DFT results

Crystal; Space group; Case; Theory; Result
Bi2 O6 Sr1 (10-11); P63/mcm; 8.8 Å film; DFT (r2SCAN); E_vac − E_VBM 7.55 eV
As1 Ga4 N1 P2; Pmm2; -; DFT (r2SCAN); "a 3.740 Å; b lattice parameter 3.742 Å; c lattice constant 10.43 Å"